Computed values

compound; symmetry; case; theory; result
(112̄0)-oriented AuCoO₂ surface; R3̄m; 4.3-Å-thick slab; r²SCAN; work function 4.96 eV
(100)-oriented Cs₅H₄Br surface; C2/m; 13.2-Å-thick slab; HSE; ionization energy 3.59 eV
(110)-oriented ZrNi₅Al₄ surface; P4/mmm; 4.1-Å-thick slab; r²SCAN; theoretical band gap 0.00 eV
TaAlSi; P3212; (0001) surface, 9.0 Å film; WC; density of states within about 0.2 eV of the Fermi level 0.597 states/eV per atom